DFT results

reaction RhCp(CO)2* + H* → Rh(CO)2* + CpH* on Rh(111) by optB88-vdW//rev-vdW-DF2 (remark: this method puts whole depositions too far uphill) => reaction energy at infinite separation of the adsorbed species -0.14 eV
the gas-phase dissociation CF3CF=CH2⁺ → CH2CFCF2⁺ + F, parent molecule: 2,3,3,3-tetrafluoropropene by ωB97M-V//ωB97X-D3(BJ) (remark: not checked against measurements) => dissociation energy D_0 2.38 eV
gaseous AlH(NMe2)⁻, singlet, anion of: (dimethylamido)hydridoaluminium by ωB97X-D3(BJ) => zero point energy (ZPE) 2.359 eV
amorphous Al2O3 with 7.2 OH per nm², reaction O-H* + Mo(NtBu)2(NMe2)2 → O-Mo(NtBu)2(NMe2)* + HNMe2 (Mo(NtBu)2(NMe2)2 = bis(tert-butylimido)bis(dimethylamido)molybdenum) at a full inhibitor layer of aniline (bound by aniline + OH* → C6H6N* + H2O; 4.5 per nm²), 1.11 nm² cell by r²SCAN+rVV10 (remark: not checked against measurements; a surface atom is drawn up, over an unknown barrier; from a constrained structure, not a true saddle; one patch of a glass that a learned potential made; the slab has a lower form) => transition-state level, with the zero of energy at the separated reactants 9.59 eV, ETS(inhibited) − ETS(uninhibited), each at its best site 10.77 eV
α-cristobalite SiO2(101) slab bearing 4.9 single silanols (≡Si-OH) per square nanometer of surface, band of the antisymmetric C-H stretch of CH3 bonded to N (the higher in wavenumber of 2 such; 6 modes per cell) at the reacting site after the step O-H* + SiMe2(NMe2)2 → O-SiMe(NMe2)2* + CH4, in-plane cell area of 1.6 nm² by r²SCAN+rVV10 (remark: such values missed their lab check in r2SCAN+rVV10; the product may have lower forms) => harmonic band position averaged over modes with intensities as weights 3064 1/cm, Morse-corrected vibrational frequency 2931 1/cm, harmonic frequency of the deuterated isotopologue (D replacing H) 2269 1/cm
diamond cubic Si (space group Fd-3m), Hf migration by the interstitial mechanism, path: the lowest for long-range travel, charge 0 by r²SCAN (remark: a change of spin could lower the barrier; this method missed its lab check) => energy barrier to migration with the cell volume changed hydrostatically by -1.5% 2.354 eV, energy barrier to migration with the cell volume changed hydrostatically by +1.5% 2.157 eV, activation energy for migration in the most favorable orientation, (001) biaxial strain of -2% 2.322 eV, activation energy for migration in the most favorable orientation, (001) biaxial strain of +2% 2.049 eV, activation energy for migration in the most favorable orientation, uniaxially stressed along [110] to -1% strain 2.220 eV, activation energy for migration in the most favorable orientation, uniaxially stressed along [110] to +1% strain 2.147 eV
fluorinated m-ZrO2(-111), F areal density 18.0 × 10¹⁴ cm⁻², ligand transfer F* + HBr → Br* + HF, which hands Br to a top Zr atom (originally bonded to 5 F and 3 O), surface area of 1.33 nm² per cell by ωB97M-V//r²SCAN+rVV10 (remark: not checked against measurements; the starting site has a lower form; the surface is metastable, as it has a lower form) => reactant adsorption energy before reaction (negative means binding) -0.37 eV
gas-phase reaction GeI4 + H2O → GeI3(OH) + HI by r²SCAN-D4//PBE0-D3(BJ) (remark: not checked against measurements; the barrier from the reactants' complex may be much higher) => one-step barrier height in enthalpy at 298 K with respect to the free reactants 90.5 kJ/mol
amorphous In-Ga-O with In:Ga = 1:1, O atom (neighbours Ga at 1.83 Å (which has 5 O), In at 2.05 Å (5 O), In at 2.12 Å (5 O)), pristine structure from quench run 4, 1 eV line broadening, absolute energy scale set by the measured peak of ZnO by LAK with a full core hole on r²SCAN geometries (remark: such values missed their lab check; a learned potential made the glass) => O K-edge onset energy (σ = 0.25 Mb) 532.06 eV, center of gravity of the O K-edge absorption from 528 to 548 eV 538.51 eV, X-ray absorption peak energy Ep (O K edge, 1st of 2 peaks) 534.3 eV, energy position of oxygen K-edge XANES peak 2 of 2 537.7 eV
dissociation of adsorbed CH3C(CH)CH3 into CH3C(C)CH3* and H* on Al-terminated Al3Ti(110) by harmonic transition-state theory on RPBE//rev-vdW-DF2 => log10(kf/s⁻¹) at 200 °C 8.4, log10(kf/s⁻¹) at 300 °C 9.2, log10(kf/s⁻¹) at 400 °C 9.8, common logarithm of the rate constant of the back reaction in s⁻¹ per site, at 300 °C and unit coverages 11.9
one N atom replacing one O atom in a-InGaZnO4 at a reduced density of 5.53 g/cm³, oxygen position formerly bound to zinc (1.96 Å) and indium (2.05, 2.07 Å), electron chemical potential at the CBM, atomic references ½N2 and ½O2 by DD-PBE0 (remark: a learned potential made the glass; not checked against measurements, and a related check on crystals missed; one site in one model; includes a lasting rearrangement of the glass) => energy required to form the defect in charge state +1 6.44 eV
tantalum (space group Im-3m, #229), off-center S_Ta by PBEsol + defect scattering theory => residual resistivity per atomic percent in the dilute limit 6.35 μΩ cm per at.%
surface reaction cyclo[CH2CH2CHCHCH](ads) → CpH(ads) + H(ads) on Al/Ni-terminated NiAl(110) by rev-vdW-DF2 (remark: this method missed its lab check) => activation energy from the adsorbed reactant 0.64 eV
molybdenum oxytribromide (space group P21/c, #14) by optB88-vdW//rev-vdW-DF2 (remark: not checked against measurements; open d shells are described poorly without a U) => harmonic free energy of formation at 200 °C from solid Mo and O2 gas at 1 bar and Br2 gas at 1 bar -0.920 eV/atom, harmonic free energy of formation at 300 °C from solid Mo and O2 gas at 1 bar and Br2 gas at 1 bar -0.857 eV/atom, harmonic free energy of formation at 400 °C from solid Mo and O2 gas at 1 bar and Br2 gas at 1 bar -0.795 eV/atom
reaction AlH(N(CH3)2)2* → AlH(N(CH3)2)* + N(CH3)2* on Al/Rh-terminated RhAl(110) by harmonic transition-state theory on RPBE//rev-vdW-DF2 => log10(kf/s⁻¹) at 200 °C 6.7, log10(kf/s⁻¹) at 300 °C 8.0, log10(kf/s⁻¹) at 400 °C 8.9, common logarithm of the rate constant of the back reaction in s⁻¹ per site, at 300 °C and unit coverages 9.0, log10 of the reactive uptake coefficient per gas-surface collision at T = 300 °C 0.0
hydrogenated a-SiCN containing 39 atom % H (Si36N22C28H54 supercell), reaction Si-H + H2 → Si-H + H2 of one molecule with one Si-H bond, at one 1.48 Å bond picked as typical, with the attacked Si bonded to 1 H, 1 N and 2 C, and the leaving H to 1 Si, at the transition state by r²SCAN+rVV10 (remark: the glass is a bond-switching model; other bonds change too) => net atomic charge on the attacked Si (Bader) 2.85 e, Bader charge on the leaving H atom -0.30 e, Bader charge of the molecule's attacking hydrogen -0.52 e, partial charge (Bader) on the transferred H 0.05 e
FSG (SiOF) with 7 at.% F (modeled as Si36F8O68), one He atom by PBE0-D3(BJ) on r²SCAN+rVV10 geometries (remark: not checked against measurements; the glass is a bond-switching model) => median permeation barrier over 5 cells (highest point on the lowest-barrier path through the glass, relative to the free gas) 0.16 eV, median diffusion barrier over 5 cells (highest point on the lowest-barrier path through the glass, relative to the lowest-energy site) 0.21 eV
Ta on W's site beside O on Se's site in free-standing monolayer 2H-WSe2 by HSE06 (remark: such sites, shapes and spins missed their lab check) => minimum Ta–O distance for defect charge 0 2.02 angstrom, Bader charge on Ta (q = 0) 1.84 e, minimum O–Ta distance for defect charge 0 2.02 angstrom, Bader charge on O (q = 0) -1.20 e, net spin magnetic moment (q = -1) 0.0 Bohr magnetons, minimum Ta–O distance for defect charge -1 2.07 angstrom
the gas-phase dissociation Co(CO)2(NO)(OH2) → Co(CO)(NO)(OH2) + CO by ωB97M-V//ωB97X-D3(BJ) (remark: not checked against measurements; spin-contaminated) => 0 K bond dissociation energy 1.00 eV
InGaZnO4 (R3m) with Si on 25% of the Ga sites (3.1×10²¹ cm⁻³), crystal with Ga and Zn in separate layers, periodic array of neutral dopants, at the undoped r2SCAN lattice, no spin-orbit coupling by r²SCAN (remark: the same calculation in HSE06 missed its lab check) => computed band gap change of the undoped host at the same electron concentration in a jellium background -0.003 eV, optical gap widening in a charged cell of the undoped host with as many extra electrons and a uniform positive background 1.999 eV, m*_opt (undoped host + jellium, same electron concentration) 0.656 m_e, bare plasma frequency ωp of the dopant-free host with equally many electrons in jellium 2.54 eV
clean Pt(111), reaction Ru(tmm)(CO)3 → Ru(tmm)(CO)2* + CO* (Ru(tmm)(CO)3 = tricarbonyl(trimethylenemethane)ruthenium) at a full inhibitor layer of acetylacetone (enol) (bound by Hacac → C5H7O2* + ½ H2; 2.4 per nm²), less one molecule per cell,, A = 1.67 nm² per cell by r²SCAN+rVV10 => length of the reacting Ru–C bond in the transition-state structure 2.68 angstrom, length of the reacting Ru–Pt bond in the transition-state structure 2.57 angstrom, length of the reacting C–Pt bond in the transition-state structure 1.86 angstrom
gaseous CuF(OH), name: fluoro(hydroxo)copper by binary-encounter-Bethe (BEB) theory on Hartree-Fock orbitals with an ωB97M-V threshold (remark: not checked against measurements; Hartree-Fock's electronic state may differ from DFT's) => electron-impact ionisation rate coefficient for Maxwellian electrons at kT = 2 eV 4.3e-17 m³/s, electron-impact ionisation rate coefficient for Maxwellian electrons at kT = 3 eV 4.7e-16 m³/s, electron-impact ionisation rate coefficient for Maxwellian electrons at kT = 5 eV 4e-15 m³/s, electron-impact ionisation rate coefficient for Maxwellian electrons at kT = 10 eV 2.7e-14 m³/s
isolated neutral Cu–Os atom pair, lowest-energy spin-unrestricted solution found by scalar-relativistic CCSD(T) (remark: unlike r2SCAN's) => net number of unpaired spins at a separation of 1.5 Å 1
formation of [Ti(H3SiO4)(OH)3(H2O)2] and H2O from [Ti(OH)4(H2O)2] and H4SiO4 in aqueous solution, ligand, in any protonation state: silicate by ωB97M-V/SMD//B3LYP-D4 with 12 explicit outer waters plus a DLPNO-CCSD(T) correction found without them (remark: not checked against measurements, and ωB97M-V/SMD's mean absolute error on binding constants is 1.8 log units) => log10(Keq) at T = 25 °C 3.3